First-principles data

crystal & symmetry & system & theory & remark & result \\
\hline
cubic GaI$_6$W & F$\bar{4}$3m, #216 & - & r2SCAN meta-GGA & - & density of states within about 0.2 eV of the Fermi energy 0.929 states/eV per atom \\
tetragonal Ba$_4$Mg$_3$Zn & P4/mmm, #123 & (001) biaxial strain, ε = +2.4% & DFT-LDA & - & density of states within about 0.2 eV of the Fermi energy 0.810 states/eV per atom; strain energy per atom 3.746 meV/atom; average in-plane stress (tensile positive) 0.599 GPa \\
MgY2Ag & P4/mmm & - & rSCAN & - & density of states within about 0.2 eV of the Fermi energy 0.919 states/eV per atom; mean Fermi speed 3.014 10⁵ m/s \\
tetragonal AlCo$_2$Cu$_2$InTi$_2$ & P$\bar{4}$m2, #115 & - & DFT (PBEsol) & - & density of states within about 0.2 eV of the Fermi energy 0.901 states/eV per atom \\
hexagonal NbSi$_2$ & - & (10$\bar{1}$0) biaxial strain, ε = +1.5% & DFT (PBEsol) & - & density of states within about 0.2 eV of the Fermi energy 0.411 states/eV per atom; strain energy per atom 8.984 meV/atom; average in-plane stress (tensile positive) 6.679 GPa \\
monoclinic Ag$_7$Pb$_3$ & C2/m, #12 & 5 GPa & r2SCAN+SOC & - & density of states within about 0.2 eV of the Fermi energy 0.291 states/eV per atom \\
Ni3Sn & P63/mmc & +2% uniaxial strain along [0001] & r2SCAN meta-GGA & - & density of states within about 0.2 eV of the Fermi energy 0.610 states/eV per atom; strain energy per atom 3.897 meV/atom; tension-positive uniaxial stress 4.963 GPa \\
cubic CuPtScSn & F$\bar{4}$3m, #216 & - & DFT-LDA & - & density of states within about 0.2 eV of the Fermi energy 0.380 states/eV per atom; mean Fermi speed 5.235 10⁵ m/s \\
orthorhombic CePt & Cmcm, #63 & +2.4% uniaxial deformation along [100] & DFT (PBEsol) & - & density of states within about 0.2 eV of the Fermi energy 3.200 states/eV per atom; mean Fermi speed 1.233 10⁵ m/s; spin polarization near E$_F$ 49.45 %; largest local magnetic moment (spin contribution) 0.367 μ_B; strain energy per atom 2.705 meV/atom; tension-positive uniaxial stress 1.512 GPa \\
monoclinic As$_2$SbSc$_4$Se & P2/m, #10 & (001) biaxial strain, ε = +2.4% & mBEEF & - & density of states within about 0.2 eV of the Fermi energy 0.300 states/eV per atom \\
cubic Tl$_6$Zr & Fm$\bar{3}$m, #225 & fixed ZrIn$_6$ cell & DFT-LDA & doubtful & density of states within about 0.2 eV of the Fermi energy 0.424 states/eV per atom \\
trigonal Co$_3$Cu$_4$Fe$_3$ & P3m1, #156 & fixed Fe$_3$Co$_3$Pd$_4$ cell & DFT (PBEsol) & - & density of states within about 0.2 eV of the Fermi energy 0.927 states/eV per atom; spin polarization near E$_F$ -60.70 %; largest local magnetic moment (spin contribution) 2.704 μ_B \\
orthorhombic Hf$_2$InSi$_2$ & Immm, #71 & - & SCAN+rVV10 & - & density of states within about 0.2 eV of the Fermi energy 0.358 states/eV per atom \\
tetragonal CoNi$_2$Ti & P4/mmm, #123 & fixed TiNi$_2$Pd cell & LAK & doubtful & density of states within about 0.2 eV of the Fermi energy 0.555 states/eV per atom; mean Fermi speed 1.841 10⁵ m/s; spin polarization near E$_F$ -74.27 %; largest local magnetic moment (spin contribution) 1.564 μ_B \\
orthorhombic Cu$_2$O$_3$Sr & Cmmm, #65 & [001]–[010] shear strain: +3.6% & r2SCAN meta-GGA & - & density of states within about 0.2 eV of the Fermi energy 0.309 states/eV per atom; strain energy per atom 1.079 meV/atom; σ$_{shear}$ 0.688 GPa \\
CoPtNiSi3 & Pmm2 & - & HSE06 hybrid DFT & - & density of states within about 0.2 eV of the Fermi energy 0.385 states/eV per atom \\